{"formula": "triclinic Li₂SOH₂", "sg": "P1", "case": "58% unlike-species pairs, P1 ordering", "xc": "AM05", "remark": "doubtful: it includes the strain energy of another functional's geometry", "ΔEf [eV per atom]": -1.17}
{"formula": "cubic SnZn₃", "sg": "Pm3̄m", "xc": "RPA@PBEsol", "remark": "doubtful: it includes the strain energy of another functional's geometry", "ΔEf [eV per atom]": 0.11}